Computed values

At the r2SCAN+rVV10//rev-vdW-DF2 level, Ru(Me-amd)2(CO)2 adsorbed on Ru(10-15) precovered with 17.7 Si per nm² (1.69 nm² cell, Me-amd: N,N'-dimethylacetamidinate) (remark: the same calculation in rev-vdW-DF2 missed its lab check on clean surfaces; the layer is metastable) shows a chemisorption or physisorption energy (negative if bound) of -2.96 eV. At the optB88-vdW//rev-vdW-DF2 level, CH₃OH(ads) on Cl-precovered Mo(321) with an Cl areal density of 7.2 × 10^14 cm⁻² (surface cell area 1.11 nm²) (remark: the same calculation in rev-vdW-DF2 missed its lab check on clean surfaces) shows a chemisorption or physisorption energy (negative if bound) of -1.01 eV and a coverage-induced change in adsorption energy from the clean surface (positive if weaker) of 0.04 eV. According to RPBE//rev-vdW-DF2, Al(hfac)I2 adsorbed on Al/Cu-terminated θ-CuAl2(101) (hfac: hexafluoroacetylacetonate) (remark: the same calculation in rev-vdW-DF2 missed its lab check; some starts fell apart, so it may be short-lived) has a chemisorption or physisorption energy (negative if bound) of 0.12 eV and an E_f vs. Al(s), HI(g), H₂O(g), CH₄(g), HF(g) and H₂(g) of 8.10 eV. At the RPBE//rev-vdW-DF2 level, Al(N(CH3)2)2(dmap) adsorbed on Al-terminated NiAl(100) (dmap: 1-dimethylamino-2-propoxide) (remark: the same calculation in rev-vdW-DF2 missed its lab check) shows a chemisorption or physisorption energy (negative if bound) of -1.20 eV and a formation energy E_f with respect to solid aluminum and gaseous CH₄, H₂O, NH₃ and H₂ of 7.71 eV. According to ωB97M-V//r2SCAN+rVV10, trisilylamine adsorbed on α-cristobalite SiO2(101) with 4.9 F per nm² (0.61 intact molecules per nm²) (remark: not checked against measurements) has an E_slab+ads − E_slab − E_ads,free of -0.45 eV. At the rev-vdW-DF2 level, SiH₃Cl* on Si-terminated tetragonal MoSi₂(112) with Br* preadsorbed at 6.5 nm⁻² (surface cell area 1.24 nm²) (remark: this method missed its lab check on clean surfaces; the surface itself rearranges; the layer has a lower arrangement that the search missed) shows a chemisorption or physisorption energy (negative if bound) of -0.35 eV and a coverage-induced change in adsorption energy from the clean surface (positive if weaker) of -0.01 eV. At the HSE06-D3//r2SCAN+rVV10 level, Hf(NEtMe)4 adsorbed on Si(100)-(2×1), with one F on each dimer atom (coverage 0.42 per nm², intact) (remark: not checked against measurements; partly dissociated, with a bond stretched by over 18%; at best metastable, as a reacted form is lower in r2SCAN+rVV10) shows an E_slab+ads − E_slab − E_ads,free of -1.14 eV. At the ωB97M-V//r2SCAN+rVV10 level, adsorbed NH₂ on Ge(111):Cl with every surface Ge site bearing one Cl (0.80 intact molecules per nm²) (remark: not checked against measurements; distant slab atoms move, so it may depend on the cell's size) shows an E_slab+ads − E_slab − E_ads,free of -0.98 eV. At the RPBE//rev-vdW-DF2 level, Ir(C₂H₄)₂(acac)* on Ir(111) with 11.2 pre-adsorbed Al* per nm² (1.61 nm² cell, acac: acetylacetonate) (remark: the same calculation in rev-vdW-DF2 missed its lab check on clean surfaces; the surface itself rearranges; an adsorbed state may be short-lived; the search may have missed a lower arrangement of the layer) shows a chemisorption or physisorption energy (negative if bound) of -1.29 eV. According to ωB97M-V//r2SCAN+rVV10, enol Hhfac adsorbed on bare GaN(101̄0) (1.01 intact molecules per nm²) (remark: not checked against measurements; at best metastable, as a reacted form is lower in r2SCAN+rVV10) has an E_slab+ads − E_slab − E_ads,free of -2.95 eV. At the ωB97M-V//r2SCAN+rVV10 level, EtOH adsorbed on diamond(111), with one H on each top C atom (1.14 intact molecules per nm²) (remark: not checked against measurements) shows an E_slab+ads − E_slab − E_ads,free of -0.28 eV. According to rev-vdW-DF2//r2SCAN+rVV10, SiMe3(NHSiMe3) adsorbed on bare β-Si3N4(0001) (0.67 intact molecules per nm²) (remark: not checked against measurements; the surface is metastable, as it has a lower form; at best metastable, as a reacted form is lower in r2SCAN+rVV10) has an E_slab+ads − E_slab − E_ads,free of -1.86 eV.